- the aqueous equilibrium [Cr(H2PO4)(H2O)5]²⁺ + H2PO4⁻ ⇌ [Cr(H2PO4)2(H2O)4]⁺ + H2O, ligand, in any protonation state: phosphate: PBE0-D3(BJ)/SMD//B3LYP-D4 with no outer waters (remark: the same calculation in ωB97M-V/SMD missed its lab check; the method's mean absolute error on like measurements is 10.0 log units) binding constant expressed as log10 K at 25 °C 11.7
- reaction of [Bi(C₃H₄N₂)(H₂O)₇]³⁺ with C₃H₄N₂ in water to yield [Bi(C₃H₄N₂)₂(H₂O)₆]³⁺ and H₂O, ligand, in any protonation state: imidazole: PBE0-D3(BJ)/SMD//B3LYP-D4 with no outer waters (remark: the same calculation in ωB97M-V/SMD missed its lab check; the method's mean absolute error on like measurements is 10.0 log units) binding constant expressed as log10 K at 25 °C 2.8
- reaction of [Co(H₂O)₆]³⁺ with C₃H₄N₂ in water to yield [Co(C₃H₄N₂)(H₂O)₅]³⁺ and H₂O, ligand, in any protonation state: imidazole: PBE0-D3(BJ)/SMD//B3LYP-D4 with no outer waters (remark: the same calculation in ωB97M-V/SMD missed its lab check; the method's mean absolute error on like measurements is 10.0 log units; a species may have a lower form) binding constant expressed as log10 K at 25 °C 11.1
- reaction [Mn(H₂O)₆]³⁺ + C₂H₆O₇P₂²⁻ ⇌ [Mn(C₂H₆O₇P₂)(H₂O)₄]⁺ + 2 H₂O in aqueous solution, ligand, in any protonation state: 1-hydroxyethane-1,1-diphosphonate: LC-ωPBE-D3(BJ)/SMD//B3LYP-D4 with no outer waters (remark: the same calculation in ωB97M-V/SMD missed its lab check; the method's mean absolute error on like measurements is 10.4 log units) binding constant expressed as log10 K at 25 °C 31.2
- the aqueous equilibrium [Rh(H2O)6]³⁺ + NH2OH ⇌ [Rh(NH2OH)(H2O)5]³⁺ + H2O, ligand, in any protonation state: hydroxylamine: r2SCAN-D4/SMD//B3LYP-D4 with 12 explicit outer waters (remark: the same calculation in ωB97M-V/SMD missed its lab check; the method's mean absolute error on like measurements is 2.9 log units) binding constant expressed as log10 K at 25 °C 11.1
- aqueous complexation of [Fe(C₂H₇NO)(H₂O)₄]²⁺ by C₂H₇NO yielding [Fe(C₂H₇NO)₂(H₂O)₂]²⁺ + 2 H₂O, ligand, in any protonation state: ethanolamine: PBE0-D3(BJ)/SMD//B3LYP-D4 with no outer waters (remark: the same calculation in ωB97M-V/SMD missed its lab check; the method's mean absolute error on like measurements is 10.0 log units) binding constant expressed as log10 K at 25 °C 5.2
- reaction of [Rh(H₂O)₆]³⁺ with NH₃ in water to yield [Rh(NH₃)(H₂O)₅]³⁺ and H₂O: r2SCAN-D4/SMD//B3LYP-D4 with 12 explicit outer waters (remark: the same calculation in ωB97M-V/SMD missed its lab check; the method's mean absolute error on like measurements is 2.9 log units) binding constant expressed as log10 K at 25 °C 11.7
- the aqueous equilibrium [Cr(C2H3O2)(H2O)5]²⁺ + C2H3O2⁻ ⇌ [Cr(C2H3O2)2(H2O)4]⁺ + H2O, ligand, in any protonation state: acetate: PBE0-D3(BJ)/SMD//B3LYP-D4 with 12 explicit outer waters (remark: the same calculation in ωB97M-V/SMD missed its lab check; the method's mean absolute error on like measurements is 3.3 log units) binding constant expressed as log10 K at 25 °C 4.4